Compound, Space group, Functional, Result
Mg3RhCd2, P4/mmm, optPBE-vdW, heat of formation -0.3 eV/atom
Ca3AsF3, P21/m, r²SCAN, V/N 21 Å^3/atom